{"formula": "MgC2", "sg": "No. 136", "case": "(110) in-plane biaxial strain of +1.6%, no out-of-plane cell relaxation", "xc": "DFT-PBEsol", "calculated band gap [eV]": 2.43}
{"formula": "high-temperature hexagonal BaAl2O4", "case": "+3% [0001] uniaxial strain", "xc": "DFT-PBEsol", "calculated band gap [eV]": 3.97, "measured": "unstrained BaAl2O4 (P63): band gap 5.8 eV (approximate)"}
{"formula": "ScInSb2S6", "sg": "No. 160", "case": "(0001) in-plane biaxial strain of +3%, no out-of-plane cell relaxation", "xc": "DFT (r2SCAN)", "calculated band gap [eV]": 0.81}
{"formula": "NbSi2", "sg": "Cmcm", "case": "+1.2% biaxial strain in the (001) plane", "xc": "rVV10", "calculated band gap [eV]": 0.00, "measured": "unstrained NbSi2 (phase not stated): band gap 0 eV (metallic, no gap)"}
{"formula": "TaIrAu", "sg": "Imm2", "xc": "SOGGA", "calculated band gap [eV]": 0.00}
{"formula": "ScSbNi2O6", "sg": "No. 146", "case": "-0.5% equibiaxial strain in (11-20)", "xc": "GW (G0W0 from r²SCAN)", "remark": "not the ground state", "calculated band gap [eV]": 4.05}
{"formula": "AlB2-type ScZn2", "xc": "OFR2", "calculated band gap [eV]": 0.00}
{"formula": "L12 NbCo3", "xc": "DFT-PBEsol", "calculated band gap [eV]": 0.00}
{"formula": "Cs2CaI4", "sg": "I4/mmm", "case": "-0.8% biaxial strain in the (001) plane", "xc": "PBEsol+SOC", "calculated band gap [eV]": 3.46}
{"formula": "CsRb2At3", "sg": "No. 164", "case": "+1% equibiaxial strain in (0001)", "xc": "DFT (LDA)", "calculated band gap [eV]": 2.93}
{"formula": "Ta6GeSi2", "sg": "No. 189", "xc": "hybrid DFT (HSE06)", "calculated band gap [eV]": 0.00}
{"formula": "Mg5Zn", "sg": "R32", "xc": "hybrid DFT (HSE06)", "calculated band gap [eV]": 0.00}
{"formula": "In2AlGaP3As", "sg": "No. 8", "case": "+1% equibiaxial strain in (010)", "xc": "DFT (r2SCAN)", "calculated band gap [eV]": 1.27}
{"formula": "NiAs-type TiS", "xc": "HISS", "calculated band gap [eV]": 0.00}
{"formula": "Al4GeO8", "sg": "No. 12", "case": "+1% [100] uniaxial strain", "xc": "DFT-PBEsol", "calculated band gap [eV]": 3.88}
{"formula": "CsLiOsO4", "sg": "No. 82", "xc": "DD-RSH-CAM", "calculated band gap [eV]": 4.69}
{"formula": "ordered Mg0.5Zn0.5O", "sg": "No. 156", "case": "(1,1) superlattice", "xc": "hybrid DFT (HSE06)", "calculated band gap [eV]": 3.51, "measured": "Mg0.5Zn0.5O (alloy): band gap 4.5 eV (film, metastable solid solution)"}
{"formula": "BiCuSeTe", "sg": "No. 166", "xc": "evGW@r²SCAN", "calculated band gap [eV]": 0.76}
{"formula": "TiNH", "sg": "F-43m", "xc": "B1WC", "calculated band gap [eV]": 1.28}
{"formula": "In2Al5Sb4As3", "sg": "R3m", "case": "at 3 GPa", "xc": "GW (G0W0 from PBEsol)", "calculated band gap [eV]": 1.27}
{"formula": "Ga3AlP2Sb2", "sg": "No. 160", "case": "in the unit cell of Ga3AlAs2Sb2", "xc": "HSE12s+SOC", "calculated band gap [eV]": 0.00}
{"formula": "BaCd3O4", "sg": "No. 65", "xc": "DFT (r2SCAN)", "calculated band gap [eV]": 0.16}
{"formula": "Ba2SrRuO6", "sg": "No. 87", "case": "-1% equibiaxial strain in (001)", "xc": "hybrid DFT (HSE06)", "remark": "not the ground state; doubtful", "calculated band gap [eV]": 0.72}
{"formula": "B7N4As3", "sg": "No. 119", "xc": "DFT-PBEsol", "calculated band gap [eV]": 0.00}